Interstitial O in 4H-SiC (P63mc) (4H polytype, charge -2, atom: Si with 1 O at 1.77 Å and 4 C at 1.95 to 1.98 Å, 1.8 Å from the defect) was studied in PBEsol ΔSCF on r2SCAN geometries (remark: such values missed their lab check; the frozen core may make Si's shifts 10 to 20% too large), where its core-level Si 2p binding-energy shift (relative to the same site in the perfect crystal) equals -0.80 eV and its core-level Si 2p binding-energy shift (relative to the mean over Si's sites in the perfect crystal) equals -0.78 eV.